With r2SCAN meta-GGA, we obtain for a substitutional sodium impurity at the strontium site (Na_Sr) (site 3 of 3) in Ti8Sr7BaO24 in No. 221 (1 in 7) (remark: doubtful: a reported test of magnetic order or of stability may not show what is said of it) an average bond length at the dopant site (12 nearest neighbors) of 2.787 Å.
With r2SCAN meta-GGA, we obtain for a substitutional titanium impurity at the niobium site (Ti_Nb) (site 2 of 2) in RhNb in No. 51 (1 in 12) an average bond length at the dopant site (12 nearest neighbors) of 2.808 Å and a volume change per atom of -0.063 %.
With DFT (PBEsol), we obtain for a substitutional rhenium impurity at the cobalt site (Re_Co) in γ′-Co3Ti (16.7% Re) an average bond length at the dopant site (12 nearest neighbors) of 2.546 Å and a volume change per atom of 4.906 %.
With DFT (PBEsol), we obtain for In substituting for Ni in L12 Ni3Fe in Pm-3m (16.7% In) an average bond length at the dopant site (12 nearest neighbors) of 2.556 Å and a volume change per atom of 11.25 %.